First-principles data

crystal	system	method	remark	result
non-crystalline Si3N4 with 4.3 surface NH2 and 4.3 surface NH per square nanometer	diethyl sulfide adsorbed, 1.16 nm² supercell	ωB97M-V//r2SCAN+rVV10	not checked against measurements; one patch of a glass that a learned potential made; the slab has a lower form	ΔE_ads for the molecularly adsorbed state (negative = stable) -0.71 eV
the second transition state in the aqueous cleavage of the Sn-N bond of Sn(OH)3-NHSn(OH)3 (a cluster model of the oxidised surface of a nitride of Sn) by HF with H3O⁺	3 further explicit waters, etchant at 1 mol/L, its parts already together, a path on which the metal first binds the new group; at this point: Sn-N breaks	ωB97M-V/SMD//B3LYP-D4	-	Sn–N(leaving group) Wiberg bond index 0.06; charge of the central Sn in Knizia's intrinsic atomic orbital scheme 2.02 e; IAO charge q(N) of the leaving atom -0.98 e
the gas-phase dissociative ionization e⁻ + CBr2 → CBr + Br⁺ + 2 e⁻	-	r2SCAN-D4//ωB97X-D3(BJ)	-	thermochemical onset at 0 K 14.59 eV
Cu2O(100) with 5.6 bridging OH per 100 Å² (model for the native oxide on copper)	bis(ethylcyclopentadienyl)ruthenium adsorbed on a full inhibitor layer of butylphosphonic acid (bound by BuPO3H2 + OH* → PC4H10O3* + H2O; 5.6 per nm²), less one molecule per cell,, in-plane cell area 1.43 nm², pressure of the gas 10 Pa	transition-state theory on rev-vdW-DF2//r2SCAN+rVV10	not checked against measurements; the reference layer relaxed to a lower form; with estimated vibrations	log₁₀ of the equilibrium fractional surface coverage of the undissociated molecule at 250 °C, reactions excluded -9.1
bcc Mo(110) / Si-terminated fluorite CoSi2(111) junction	written bottom/top, 12:7 surface unit cells matched, mismatch strain up to 1.7%, each crystal twisted by 24° from the previous one (close-packed rows)	r2SCAN	an idealized interface	d_int between the lower Mo and the upper CoSi2 2.06 Å; interfacial Mo-Si bond length (shortest), lower Mo and upper CoSi2 2.39 Å; interfacial Mo-Co bond length (shortest), lower Mo and upper CoSi2 2.76 Å
gaseous PdBr2⁺	doublet, rearranged, cation of: palladium dibromide	ωB97X-D3(BJ)	-	Hirshfeld atomic charge of Pd 0.64 e; per-atom Br Hirshfeld charge 0.18 e; spin population (Hirshfeld) of the palladium atom 0.81; Hirshfeld spin population on each Br atom 0.10
amorphous HfO2 film surface with an areal OH density of 6.7/nm²	reaction O-H* + SnCl4 → O-SnCl3* + HCl, 1.19 nm² supercell	r2SCAN+rVV10	one patch of a glass that a learned potential made	length of the Sn-O bond created by the reaction, measured in the product 1.92 Å
amorphous In-Ga oxide (In:Ga = 1:5)	Ga atom (bonded to 5 O; 3.27 Å from the defect) at interstitial H (charge -1; as H on metal; nearest metals Ga at 1.6 Å, Ga at 2.6 Å, Ga at 3.1 Å, Ga at 3.2 Å and Ga at 3.3 Å)	LAK on r2SCAN geometries	such values missed their lab check; a learned potential made the glass; usually not the lowest form at this charge	NQCC C_Q for Ga-71 17.0 MHz
non-crystalline InGaZnO4	Zn atom (with a share of the trapped electrons; neighbours O at 1.97, 1.98 and 2.09 Å; nearest metal In at 2.58 Å; 1.84 Å from the defect) at an O vacancy (charge 0; the missing O was bonded to 2 In and 2 Zn; nearest metals In at 1.7 Å, Zn at 1.8 Å, In at 2.4 Å, Ga at 3.0 Å and Zn at 3.5 Å)	r2SCAN ΔSCF	not checked against measurements; a learned potential made the glass; includes a lasting rearrangement of the glass	Zn 2p XPS binding energy shift vs. the mean over Zn atoms in the defect-free film -0.39 eV
gas-phase reaction Al(iBu)Cl2 → AlHCl2 + Me2C=CH2	-	PBE0-D3(BJ)	-	imaginary frequency of the transition state (absolute value) 652 cm⁻¹; dTS(C-H), breaking bond 1.732 Å; dTS(Al-C), breaking bond 2.044 Å; Al···H separation in the TS structure for the nascent bond 1.654 Å
4H-SiC	Al_Si–C_i center, 4H polytype, charge 0, spin 1/2, on the quasi-cubic site of Si, about Cs symmetry, nucleus: C with 4 Si at 1.86 to 1.90 Å, 3.02 Å from the atom with the most spin, mean of 2 alike	r2SCAN on HSE06 geometries	-	integrated spin magnetization in the atom's Voronoi volume 0.018 electrons
CH2N* → CH2* + N* on TiN(100) (N/Ti-terminated)	-	harmonic transition-state theory on optB88-vdW//rev-vdW-DF2	the same calculation in rev-vdW-DF2 missed its lab check on barriers; a much lower path may exist	log10 kf(200 °C) in s⁻¹ -16.6; log10 kf(300 °C) in s⁻¹ -11.6; log10 kf(400 °C) in s⁻¹ -8.1; log₁₀(k_−1/s⁻¹), reverse step, per site with θ = 1 for each reacting adsorbate, T = 300 °C 7.6
gaseous Mg(NMe2)⁺	triplet, cation of: (dimethylamido)magnesium	B2GP-PLYP-D3(BJ)//ωB97X-D3(BJ)	a ground state's spin is unsure	S–T gap E_singlet − E_triplet (without ZPVE) 0.05 eV
aqueous-phase scission of the silicon–oxygen bond in Si(OH)3-OSi(OH)3 (a molecular model for SiO2) by the F⁻ ion	4 extra explicit H2O, [etchant] = 1 M, associative pathway	ωB97M-V/C-PCM//B3LYP-D4	this method missed its lab check	free energy of the pre-reaction complex with respect to the isolated reactants at 25 °C -16.1 kJ/mol; activation free energy from the separated reactants to the first transition state (Si–F bond formation) at 25 °C 13.3 kJ/mol; ΔG(separated reactants → intermediate adduct) at 25 °C -5.9 kJ/mol; G(TS2) − G(separated reactants) for the Si–O bond-breaking step at 25 °C 38.4 kJ/mol; Gibbs free energy change from the separated reactants to the product complex at 25 °C 10.9 kJ/mol
Mo(110) surface reaction Mo(acac)3* → Mo(CH3C(O)CC(CH3)O)(acac)2* + H*	acac: acetylacetonate	RPBE//rev-vdW-DF2	-	barrier height from the adsorbed reactant to the transition state 0.63 eV; ETS − E(gas-phase reactant) -1.36 eV
ZB AlN containing 8.33% calcium and 4.17% vanadium (cation basis)	stress-free, Al42Ca4V2N48 SQS supercell, one configuration	LDA	not checked against measurements	E − Ewz 99.0 meV per formula unit
amorphous mixed oxide of indium, gallium and zinc in the atomic proportions 1:2:1	Ga atom (bonded to 4 O; 3.81 Å from the defect) at an O vacancy holding two H (charge +2; as one H on metal and a hydroxyl; the missing O was bonded to 2 In, 1 Ga and 1 Zn; nearest metals Zn at 2.0 Å, Ga at 2.1 Å, In at 2.5 Å, In at 2.9 Å and Ga at 3.2 Å)	LAK on r2SCAN geometries	such values missed their lab check; a learned potential made the glass	NQCC C_Q for Ga-71 15.1 MHz
molybdenum on the Al sublattice at the Σ3 (112)[1-10] symmetric tilt grain boundary in NiAl with the CsCl structure	boundary loaded with 4.98 solute atoms per nm²	r2SCAN + Landauer transport	this method missed its lab check on pure metals' clean boundaries; may not be converged	solute contribution to the specific grain boundary resistance 1.03 fΩ m²; specific resistance (resistance × area) 1.33 fΩ m²; average reflection probability R 58.1 %; specific Landauer conductance (per unit area) 0.4383 ×10¹⁵ S/m²
N2 as a molecular interstitial in an amorphous oxide with cation composition Ga:Zn = 1:5	site-averaged next to voids, Fermi level at Ec, reference state: gaseous N2	r2SCAN	a learned potential made the glass; not checked against measurements; without dispersion	energy required to form the defect in charge state 0 0.71 eV
amorphous Al2O3 with 7.2 OH per nm²	Cl atom (bonded to 3 F) of intact adsorbed ClF3, coverage 0.90 per nm²	HSE06 ΔSCF on r2SCAN+rVV10 geometries	not checked against measurements; one small patch, and a learned potential made the glass; the surface is metastable, as it has a lower form; at best metastable, as a reacted form is lower; less sure, as electrons probably drifted into a level that the hole pulls down; functionals disagree widely	Cl 2p3/2 core-level shift with respect to Cl bound to 3 F atoms in gaseous ClF3 -2.96 eV
junction between (0001)-oriented hcp Re and (111)-oriented fcc Rh	stack given from the bottom up, maximum strain 1.3%, parallel close-packed rows	RPBE	the same calculation in r2SCAN missed its lab check; an idealized interface	Re/Rh work of adhesion, Re lower and Rh upper 4.85 J/m^2
Ru(0001)-mediated conversion of the BOC(CH3)(CHC(CH3)(O)) adsorbate to acetylacetonate and B adspecies	acac: acetylacetonate	harmonic transition-state theory on RPBE//rev-vdW-DF2	-	log10 kf(200 °C) in s⁻¹ 0.1; log10 kf(300 °C) in s⁻¹ 2.4; log10 kf(400 °C) in s⁻¹ 4.0; log₁₀(k_−1/s⁻¹), reverse step, per site with θ = 1 for each reacting adsorbate, T = 300 °C 8.3
amorphous Ta2O5 film surface with an areal OH density of 4.7/nm²	bis(ethylcyclopentadienyl)ruthenium adsorbed on a full inhibitor layer of (dimethylamino)trimethylsilane (bound by SiMe3(NMe2) + H* → SiC3H9* + C2H7N; 3.9 per nm²), 1.27 nm² supercell	ωB97M-V//r2SCAN+rVV10	not checked against measurements; crowded by its periodic images; one patch of a glass that a learned potential made; the slab has a lower form	ΔE_ads for the molecularly adsorbed state (negative = stable) -0.92 eV
OSG network (SiCOH) of composition Si30C10O55H30 with a third as many CH3 groups as silicon atoms	reaction Si-O + H2O → Si-OH + H-O of one molecule with one Si-O bond, single 1.62 Å bond picked for low TS energy, attacked Si 4-fold coordinated by O, leaving O 2-fold coordinated by Si, bond angle at that O 122°	r2SCAN+rVV10	barely checked against measurements; the glass is a bond-switching model; probably about 0.2 eV too low, to judge by coupled cluster on molecules	E(TS) − E(free molecule) − E(empty glass) 0.51 eV; activation energy relative to the molecule's lowest-energy state next to the bond 0.93 eV
amorphous In2O3	O atom (bonded to 3 In; 3.03 Å from the defect) at an O vacancy holding one H (charge +1; as H on metal; the missing O was bonded to 3 In; nearest metals In at 2.3 Å, In at 2.7 Å, In at 2.8 Å, In at 2.8 Å and In at 3.6 Å)	LAK on r2SCAN geometries	such values missed their lab check; a learned potential made the glass	C_Q (e²qQ/h) of ¹⁷O 4.88 MHz
the product complex of the gas-phase reaction SiCl3(CH2CH2CH3) + Si(OSiH3)3 → SiCl2(CH2CH2CH3) + SiCl(OSiH3)3	doublet; second reactant: a molecular model of an E′ centre, which is a threefold Si with an unpaired electron; surface modeled: silica	r2SCAN-D4//ωB97X-D3(BJ)	not checked against measurements	H(298 K) − ΣH(free reactants, 298 K) -49.6 kJ/mol
amorphous SiO2 after drying, with 1.4 free OH/nm² and exposed, strained Si centers	Si atom (in SiH3; bonded to 3 H, and to O of the surface) of reacted trisilylamine (split into H6NSi2 (on Si) and SiH3 (on O)), adsorbed at an areal density of 0.69/nm²	r2SCAN ΔSCF on r2SCAN+rVV10 geometries	its lab check passed, but had no case like this; one small patch, and a learned potential made the glass; the surface is metastable, as it has a lower form; other products may be lower	Si 2p3/2 core-level binding energy (CLBE, from the surface's pre-adsorption vacuum level, aligned to one measured peak) 107.25 eV; Si 2p3/2 binding energy shift relative to the substrate peak -1.56 eV; initial-state Si 2p3/2 chemical shift referenced to the substrate signal -1.35 eV; Si 2p3/2 XPS shift due to final-state effects, measured from the substrate's own peak -0.21 eV
polar orthorhombic Hf0.5Zr0.5O2 (space group Pca2₁)	Hf16Zr16O64 SQS (one configuration), (001) film strained biaxially by -1%, collective polarization reversal with role reversal of polar and spacer layers	r2SCAN+rVV10	this method missed its lab check; real films switch at far lower fields	intrinsic switching field from the maximum slope of the energy path, forward 15.5 MV/cm; intrinsic coercive field from max. dE/dP along the path, backward switching 15.5 MV/cm
diamond cubic Si	V_Si–H_i center, 0 charge state, S = 1/2, symmetry close to Cs	PBEsol on HSE06 geometries	-	spin population summed over all H atoms 0.04 electrons; spin population summed over all Si atoms 0.96 electrons
Y_Mo point defect in suspended monolayer 2H-MoS2	-	HSE06	may be a broken-symmetry spin state; such sites, shapes and spins missed their lab check	overall spin moment when the charge is 0 1 Bohr magnetons; overall spin moment when the charge is -1 0.0 Bohr magnetons
the gas-phase dissociative electron attachment e⁻ + InCl(NH2)2 → In(NH2)2⁻ + Cl	-	CCSD(T)//ωB97X-D3(BJ)	not checked against measurements	thermochemical onset at 0 K 2.18 eV
adsorbate-free (111) surface of CoSi2 with Si/Co/Si as its top three atomic layers	O atom (in OH; bonded to H, and to Si and Co of the surface; donating an H bond to O) of reacted H2O2 (split into OH (on Si) and OH (on Co and Si)), adsorbed at an areal density of 0.91/nm²	PBEsol ΔSCF on r2SCAN+rVV10 geometries	its lab check passed, but had no case like this; other products may be lower	O 1s binding energy (referenced to the Fermi level, calibrated to one measured line) 531.81 eV